First-principles data

aqueous [TiOCl3(H2O)2]⁻ ion, distorted octahedral structure, 2S + 1 = 1
functional: B3LYP-D4/C-PCM with no outer waters
shortest bond length from Ti to Cl: 2.355 Å
longest bond length from Ti to Cl: 2.405 Å
bond length from Ti to oxo: 1.637 Å
shortest bond length from Ti to water: 2.228 Å
longest bond length from Ti to water: 2.569 Å